Computed values

Q: What does HSE06 (partly with r²SCAN force constants) + T-matrix and Boltzmann transport give for a Be-for-In substitution in InP (charge state -1, free-carrier scattering neglected, defect concentration 1 × 10²⁰ cm⁻³) (remark: the same calculation in r2SCAN missed its lab check on dopants that give free carriers)?
A: The lattice thermal conductivity κ_L at 300 K in the mass-only approximation for defect scattering is 36.5 W/m-K.

Q: What does HSE06 ΔSCF on r²SCAN geometries give for an O atom (of a hydroxyl; neighbours Ga at 1.92 Å (which has 5 O), Ga at 2.06 Å (5 O); H at 0.979 Å; 0.98 Å from the defect) at interstitial H (charge -1; as a hydroxyl; nearest metals Ga at 2.4 Å, Ga at 2.6 Å, Zn at 2.9 Å, In at 2.9 Å and Zn at 3.0 Å) in a-InGaZnO4 (remark: a learned potential made the glass; it may ionize in a larger cell; metals trap two of the electrons, and in HSE06 such forms are almost never as stable as charge +1; includes a lasting rearrangement of the glass; without the cell's charged background, about 0.2 eV higher per unit of positive charge)?
A: The O 1s core-level binding energy shift relative to the O average in the defect-free film is 1.80 eV.

Task: estimate the r²SCAN on r²SCAN+rVV10 geometries result for a C atom (in C5H7O2; bonded to O and 2 C; one of 2 alike) of reacted acetylacetone (enol) (split into C5H7O2 (on Ga) and H (on O)) on beta-Ga2O3 (010) (clean surface) (coverage = 0.73/nm2) (remark: the surface is metastable, as it has a lower form; other products may be lower; less sure, as electrons probably drifted into a level that the hole pulls down).
Answer: QTAIM charge of C in the presence of the core hole, including the hole's charge -0.38 e and core-hole-induced increase in the adsorbate's Bader electron count (overestimates CT) 0.27

Q: What does transition-state theory on ωB97M-V//r²SCAN+rVV10 give for the reaction O-H* + Hf(MeCp)2Me(OMe) → O-Hf(MeCp)2(OMe)* + CH4 (Hf(MeCp)2Me(OMe) = methoxo(methyl)bis(methylcyclopentadienyl)hafnium) on β-Si3N4(0001) with surface group densities of 6.0 nm⁻² (OH) and 6.0 nm⁻² (NH) (cell footprint 1.50 nm², gas pressure set to 10 Pa) (remark: r2SCAN+rVV10 missed its lab check on sticking probabilities; a lower path may exist; the slab has a lower form; with estimated vibrations)?
A: The log10 of the site-normalized net reaction rate in s⁻¹ at 150 °C, with competing channels neglected is 0.0, the log10 of the site-normalized net reaction rate in s⁻¹ at 250 °C, with competing channels neglected is -0.3, the log10 of the site-normalized net reaction rate in s⁻¹ at 350 °C, with competing channels neglected is -0.5 and the log10 of the site-normalized net reaction rate in s⁻¹ at 450 °C, with competing channels neglected is -0.6.

Q: What does LDA on r²SCAN+rVV10 geometries give for Gd-for-Hf substitution at the (100)-plane 180° ferroelectric domain wall in o-phase (Pca2_1) HfO2 (unflipped tetragonal distortion, zero polar-layer shift across the wall, q = -1, defect at x = 0.5, y = 0, z = 0.5 of the nonpolar parent cell, areal density 1/(51 Å²) on the wall, wall migration with oxygen remaining in the same tetrahedral hole) (remark: not checked against measurements; the fixed cell favours places midway through a step; depends on the cell's width; uncorrected for its images' field, which can attract the wall)?
A: The activation energy for the domain wall to step through the defect (easier direction) is 0.207 eV, the harder-direction activation barrier for a domain-wall step across the defect is 0.208 eV, the E_a for domain-wall motion past the defect (overall, easy direction) is 0.369 eV and the ΔE_barrier for the DW to pass the defect, overall, harder direction is 0.372 eV.

Task: estimate the transition-state theory on rev-vdW-DF2//r²SCAN+rVV10 result for the reaction O-H* + Mo(cht)(CO)3 → O-Mo(CO)3(cht·H)* (Mo(cht)(CO)3 = tricarbonyl(cycloheptatriene)molybdenum) on amorphous SiO2 with 4.1 OH/nm² (cell footprint 1.45 nm², gas pressure set to 10 Pa) (remark: this method missed its lab check on sticking probabilities; a lower path may exist; one patch of a glass that a learned potential made; the slab has a lower form).
Answer: activation energy for reaction out of the adsorbed state from the Arrhenius equation at 250 °C 0.97 eV, lg(k/s⁻¹) for the reaction starting from the adsorbed state, 250 °C 4.5, log10(k_−1/s⁻¹) for the reverse step at 250 °C 3.8 and log10(r_fwd / s⁻¹) per site at 250 °C, reverse reaction neglected -1.6

Task: estimate the BEEF-vdW on rev-vdW-DF2 geometries result for an ordered monolayer of the thiol C12H26S (R-SH → RS* + H*, R = dodecyl, H* on a surface anion) on Al2O3(0001) (α phase, clean surface) (remark: not checked against measurements; a small difference, which magnifies errors).
Answer: ΔE_rxn per additional molecule for a coverage change from 2.56 to 3.41 nm⁻² (exothermic if negative) -2.0 eV and ΔE_rxn per additional molecule for a coverage change from 3.41 to 5.11 nm⁻² (exothermic if negative) -1.3 eV

Q: What does r²SCAN+rVV10 give for the reaction H* + H* → H2(g) (recombinative desorption) at neighbouring atoms of two dimers in one row (Si-H and Si-H) on otherwise clean 2×1-reconstructed Si(001) with one Sb atom at the closest like top site that shares no bond with the site (lateral cell area of 2.36 nm²) (remark: a bare dimer is flat rather than buckled in some state)?
A: The ΔZPE‡ is -0.10 eV and the ZPE correction to the reaction energy, with separated products as the final state is -0.17 eV.

Q: What does HISS + transition-state theory with a kT/h prefactor give for a V_O defect in the vicinity of the interface between Al2O3 and the As-terminated (001) surface of In0.5Ga0.5As (5.2 Å into the amorphous Al2O3 from interface 1, the upper As-terminated (001) face of In0.5Ga0.5As against Al2O3, total charge +1, reaction: H in the O vacancy → the vacancy + H on a nearby anion) (remark: one path at one site in one model; not checked against measurements)?
A: The log10(k_f/s⁻¹) with zero-point energy correction at 125 °C is -30.3 and the log10(k_f/s⁻¹) with zero-point energy correction at 400 °C is -12.4.

Task: estimate the r2SCAN result for F at the coincidence interface of Ir(111) with β-Si3N4(0001) (one solute atom per 1.60 nm², matched at 25:3 surface cells, rotated by 30°, Si3N4 strained by 3.2% and 3.2%) (remark: this method missed its lab check; an idealized interface, with no sites tried inside the Si3N4; may not be fully relaxed; includes a transfer of charge that parted faces wouldn't have).
Answer: solute-induced change in the work of separation per solute atom in the Rice-Wang model, solute on the Si3N4 side after fracture (negative = embrittling) -2.22 eV and change in interfacial work of separation ΔW_sep per area, solute on the Si3N4 side after fracture -0.22 J/m²

Q: What does PBE0-D3(BJ)//ωB97X-D3(BJ) give for the gas-phase ion-pair formation e⁻ + CF3CF2CH3 → C2F5⁻ + CH3⁺ + e⁻ (parent molecule: 1,1,1,2,2-pentafluoropropane) (remark: not checked against measurements)?
A: The thermochemical threshold at 0 K is 12.43 eV.

Q: What does r2SCAN give for an In-for-Hf substitution in HfO2 (P42/nmc) (remark: this charge state isn't settled)?
A: The nearest-neighbour In–O distance, charge state +1 is 2.10 Å and the In dopant offset from the lattice site at q = +1 is 0.05 Å.

Q: What does r2SCAN give for a substitutional Se atom in cubic diamond (C) (q = +2)?
A: The distance of the selenium atom from its nominal lattice position is 0.00 Å.

Task: estimate the PBEsol + a wind-force scattering model result for the jump of one host Sc atom into a neighboring Sc vacancy in Al2Sc (Fd-3m) (3.27 Å jump with fractional vector 0.25, 0.25, 0.25) (remark: the same calculation in r2SCAN missed its lab check; its sign is often wrong in transition metals).
Answer: electromigration wind-force coefficient K, Z*_wind × ρ, with j parallel to the jump vector (negative = force in the direction of electron flow) -316 uOhm cm

Task: estimate the r²SCAN + Landauer transport result for interstitial carbon at an asymmetric 70° grain boundary in hexagonal close-packed ruthenium, boundary planes (10 -6 -4 1)/(8 -6 -2 -9) (stability rank 9 (of 94 sites, from the most stable down) by ML interatomic potential, 0.99 solute atoms per nm² of area) (remark: this method missed its lab check on pure metals' clean boundaries).
Answer: additional specific resistance due to the solute 0.012 fΩ m², area-specific resistance 0.771 fΩ m², mean electron reflection probability for incidence from the (10 -6 -4 1) grain 52.0 %, mean electron reflection probability for incidence from the (8 -6 -2 -9) grain 57.8 % and Landauer G/A 0.7116 ×10¹⁵ S/m²

Task: estimate the scalar-relativistic r²SCAN result for the Pd + Cd system (two neutral atoms in free space) (lowest unrestricted SCF solution located).
Answer: net number of unpaired spins at a separation of 1.6 Å 0.00, net number of unpaired spins at a separation of 1.8 Å 0.00, net number of unpaired spins at a separation of 2 Å 0.00, net number of unpaired spins at a separation of 2.2 Å 0.00 and net number of unpaired spins at a separation of 2.4 Å 0.00

Q: What does LAK on r²SCAN geometries give for an O atom (bonded to 3 In; 1.69 Å from the defect) at interstitial H (charge -1; as a hydroxyl; nearest metals In at 2.6 Å, In at 2.6 Å, In at 2.6 Å, In at 2.7 Å and In at 3.4 Å) in amorphous In-Ga-Zn oxide (In:Ga:Zn = 10:1:1) (remark: such values missed their lab check; a learned potential made the glass; it may ionize in a larger cell; metals trap two of the electrons, and in HSE06 such forms are almost never as stable as charge +1; the sign means little, as η is near 1)?
A: The C_Q(¹⁷O) is 3.74 MHz.

Q: What does PBEsol on HSE06 geometries give for a N interstitial defect in ZnO (charge +2, spin 1/2, about Cs symmetry, nucleus: O with 4 Zn at 1.93 to 1.98 Å, 4.17 Å from the atom with the most spin, mean of 2 alike) (remark: this charge is never the stable one)?
A: The ¹⁷O isotropic hyperfine coupling constant is -3.47 MHz, the ¹⁷O axial hyperfine parameter b with A∥ = a + 2b is -1.04 MHz and the spin density integrated over the atom's Voronoi cell is 0.006 electrons.

Q: What does unimolecular rate theory on ωB97M(2)//PBE0-D3(BJ) give for gaseous cyclo[CH(SiCl3)CHCHCHCH] (10 Pa mixed with 100 Pa of N2) (remark: the same calculation in ωB97M-V missed its lab check on main-group rates; faster routes may be missing)?
A: The log10(k_max / s⁻¹) for total one-step unimolecular decomposition at 100 °C, with k_max an upper bound is -25.7, the log10(k_max / s⁻¹) for total one-step unimolecular decomposition at 200 °C, with k_max an upper bound is -16.0, the log10(k_max / s⁻¹) for total one-step unimolecular decomposition at 300 °C, with k_max an upper bound is -9.7, the log10(k_max / s⁻¹) for total one-step unimolecular decomposition at 400 °C, with k_max an upper bound is -5.3 and the temperature giving an upper bound of 0.01 s⁻¹ on the total first-order rate constant for one-step unimolecular decomposition is 505 °C.

Task: estimate the r²SCAN+rVV10 result for a free-standing (100) film of 6 cation layers cut from rutile (P42/mnm) SnO2 (bare) (remark: not checked against measurements).
Answer: avg. cation Bader charge, cation layer no. 1 from surface, avg. of both faces 2.45 e, avg. cation Bader charge, cation layer no. 2 from surface, avg. of both faces 2.59 e and avg. cation Bader charge, cation layer no. 3 from surface, avg. of both faces 2.60 e

Q: What does harmonic transition-state theory on r²SCAN+rVV10//rev-vdW-DF2 give for the reaction cyclo[CH2CH2CHCHCH]* → CpH* + H* on Si-terminated NiSi2(111) (remark: the same calculation in rev-vdW-DF2 missed its lab check on barriers; the barrier may be too low, as DFT didn't follow the whole path)?
A: The log10 of the forward rate coefficient in s⁻¹ at 200 °C is 3.9, the log10 of the forward rate coefficient in s⁻¹ at 300 °C is 5.7, the log10 of the forward rate coefficient in s⁻¹ at 400 °C is 7.0 and the log10(k_rev/s⁻¹) at 300 °C, per site at unit coverages is 5.3.

Q: What does ωB97M(2)//PBE0-D3(BJ) give for the gas-phase reaction AlMe2(NMe2) → AlHMe2 + MeN=CH2 (remark: not checked against measurements)?
A: The 298 K reaction enthalpy is 188.4 kJ/mol.

Task: estimate the r²SCAN+rVV10 result for barium-doped ZrO2 in the polar Pca2_1 phase, Ba on 3.12% of cation sites with compensating V_O on 1.56% of O sites ((001) thin film under -3% epitaxial strain, equal biaxial, one Zr31BaO63 SQS supercell, single-domain, Cartesian 1 along the longest lattice vector of the polar cell, 3 along +P with fluorite as the zero of polarization) (remark: not checked against measurements; functionals disagree widely).
Answer: substrate-clamped piezoelectric constant d33,f in the out-of-plane direction -1.84 pm/V

Task: estimate the r²SCAN-D4//ωB97X-D3(BJ) result for the gas-phase dissociation GaMe2(SiMe3) → GaMe(SiMe3) + CH3 (remark: not checked against measurements).
Answer: bond dissociation energy at 0 K 2.86 eV

Q: What does r²SCAN+rVV10 give for a shorted capacitor of tetragonal (P4mm) PbTiO3 (001) between Pt(001) electrodes (25 cation planes thick, ending in PbO, fcc Pt strained to fit the film, abrupt single-domain model, planes counted from the interface that the polarization points away from) (remark: not checked against measurements)?
A: The PDOS of cation plane 25 at the Fermi level is 0.065 per eV per cation.

Task: estimate the RPBE ΔSCF on r²SCAN+rVV10 geometries result for a C atom (in C4F3; bonded to F and 2 C) of reacted hexafluorobutadiene (split into C4F3 (on Si and Ti) and 3 × F (on Ti)) on bare C54-TiSi2(001) (coverage 0.64 per nm²) (remark: not checked against measurements; the thin slab distorts; the surface is metastable, as it has a lower form; other products may be lower).
Answer: core-level C 1s binding-energy shift (relative to C bonded to 2 C and F in gaseous C4F6, after adding the adsorbate-free surface's work function) -4.19 eV

Task: estimate the rev-vdW-DF2 result for the reaction Co(CO)3(NO)(g) + 9/2 SiH2Cl2(g) → CoSi2(s) + 5/2 SiCl2(g) + 3 CO(g) + 4 HCl(g) + NH3(g) + H2O(g) (remark: this method missed its lab check, putting depositions too far uphill).
Answer: reaction energy (electronic) 4.52 eV, ΔG at 200 °C with each gas at 1 bar 0.65 eV, ΔG at 300 °C with each gas at 1 bar -0.16 eV and ΔG at 400 °C with each gas at 1 bar -0.96 eV

Task: estimate the HSE06 result for Ag on Pb's site in PbZrO3 (Pbam) (on the 4h site with 8 O neighbours at a mean 2.73 Å) (remark: less sure for a partly filled d or f shell; a charge may not be stable; the host's gap is unsure).
Answer: transition level ε(-1/-3) measured from the VBM 3.70 eV and transition level ε(-1/-3) measured down from the CBM 0.19 eV

Task: estimate the HSE06 on r²SCAN+rVV10 geometries result for layered hexagonal (held flat) AlN with Mg on 8.33% of the cation sites and Ti on 8.33% of the cation sites (stress-free, one quasi-random Al40Mg4Ti4N48 cell) (remark: not checked against measurements).
Answer: relative energy (wurtzite phase = 0) 132.1 meV per formula unit

Task: estimate the PBEsol at r²SCAN's lattice result for a H interstitial defect in anatase (TiO2) (charge +1, Cs symmetry, local vibrational mode: the 2nd highest of 2, a bend or wag of H across its bond to O) (remark: may lie within the host's longitudinal optical band).
Answer: harmonic wavenumber ν̃ 866 cm^-1

Task: estimate the LAK result for Al on Si's site in a stack of amorphous SiO2 between TiN(001) electrodes with 1.7 more O per nm² (2.1 Å from the electrode's outer plane at interface 1, at a site bonded to 1 N + 3 O, 8.6×10¹³ per cm²) (remark: one site in one model; only its sign was checked against measurements).
Answer: change in n-type Schottky barrier height, ΔSBH_n (positive with rising EWF) 0.31 eV

Task: estimate the ωB97M-V/C-PCM//B3LYP-D4 result for Ge-Si bond oxidation in an aqueous medium with HO2⁻ as the oxidant (SiGe represented by a Ge(SiH3)(OH)2-SiH3 cluster) (3 more waters included explicitly, 1 mol dm⁻³ etchant, oxidation proceeds stepwise) (remark: this method missed its lab check; no saddle was found, so a constrained structure stands in for it).
Answer: free energy of the Ge–O bond-forming transition state TS1 relative to the isolated reactants at 25 °C 19.9 kJ/mol